{"formula": "ZrGeO₄", "sg": "P4̄m2, no. 115", "case": "at p = 12 GPa", "xc": "GGA-PBE", "m_e* [m0]": 0.28}
{"formula": "YInGa2O6", "sg": "R3", "xc": "DFT-LDA", "m_e* [m0]": 0.27}
{"formula": "In₅GaP₆", "sg": "P3m1, no. 156", "xc": "GGA-PBE", "m_e* [m0]": 0.07}
{"formula": "HfZrO₄", "sg": "P4̄m2, no. 115", "xc": "GGA-PBE", "m_e* [m0]": 0.88}